DFT results

o-HfO2 in Pca2_1, H_i–v_Hf center, charge -3, C1 symmetry, atom: the defect's H, with 1 O as neighbours / DFT (r2SCAN) / on-site IFC along the stiffest principal axis (rest of the lattice fixed) 47.9 eV/Å² / on-site force constant along the intermediate principal axis (all other atoms fixed) 2.42 eV/Å² / self-force constant along the softest principal axis with the rest of the lattice frozen 0.74 eV/Å² / ΔZPE (H − D, harmonic approximation) 85 meV